Calculated properties

At the DFT-r2SCAN level, aluminum-site cadmium in Sc3RhAl3Si2 [P-62m] (1 in 9) shows a ΔE_sub of 0.91 eV. According to DFT-r2SCAN, CsGaSe2 [C2] has an a-axis length of 13.09 Å, a lattice parameter b of 7.631 Å and a lattice parameter c of 6.284 Å. According to GLLB-SC, Ga2SeTe2 [Cc] has a hole effective mass m_h* harmonically averaged over directions of 0.400 m_0. According to DFT-r2SCAN, the (100) facet of La4SnSe3 [I4/mmm] (12.3 Å film) has a mean nearest-neighbour distance of 3.036 Å, a film thickness (nucleus to nucleus) of 9.856 Å and a shortest interatomic distance d_min of 2.939 Å. At the DFT-r2SCAN level, a neutral Mg-on-Au antisite (site 2 of 5) in MgMnAu14 [P4/mmm] (32-atom cell) shows a density of states N(E) averaged over approximately E_F ± 0.4 eV of 0.301 states/eV per atom, a degree of spin polarisation around E_F of -8.67 %, a net spin magnetisation per cell of 9.256 μB and a maximum atom-resolved spin moment of 4.475 μB. According to HSE03+SOC, a (100) thin film of Sc3SiN (about 9 Å thick (on the ordered crystal's own axes)) has a work function of 2.45 eV. According to rev-vdW-DF2, Sr2CaCu3O6 [C2/m] (remark: doubtful: it includes the strain energy of another functional's geometry) has a ΔE_mix vs. P4/mmm SrCuO2 and P4/mmm CaCuO2 of 8.517 meV/atom. According to DFT-r2SCAN, a sheet of MgZnBi (remark: doubtful) has a work function of 3.96 eV. At the DFT-PBEsol level, Y5Sc3As8 [R-3m] shows a formation enthalpy of -1.50 eV per atom. At the PET-OMat-S (machine-learned potential) level, Co4IrPtCu4Al6 [Fmm2] shows a formation enthalpy of -0.36 eV per atom. According to DFT-HSE06, nickel-site rhodium in TiCoNiCu [F-43m] (1 in 8) has a density of states N(E) averaged over approximately E_F ± 0.4 eV of 0.231 states/eV per atom. According to DFT-PBEsol, the (100) facet of FePtCu2 [I-4m2] (7.4 Å film) has a surface energy per unit area of 2.13 J m-2. According to DFT-r2SCAN, a neutral titanium monovacancy (site 2 of 2) in Ta5Ti3C8 [C222] (32-atom cell) has a density of states N(E) averaged over approximately E_F ± 0.4 eV of 0.237 states/eV per atom. At the DFT-HSE06 level, Tb2B2C3 [Cmmm] shows a magnetization M of 1.73 μB/atom. At the WC level, a neutral vanadium-on-iodine antisite defect (next to 1 Cd and 2 V) in a sheet of VCdI4 (36-atom cell) (remark: doubtful) shows an IP of 4.44 eV. At the DFT-PBEsol level, the (100) facet of BaAu3Ge [I4mm] (7.1 Å film) shows a work function of 3.63 eV.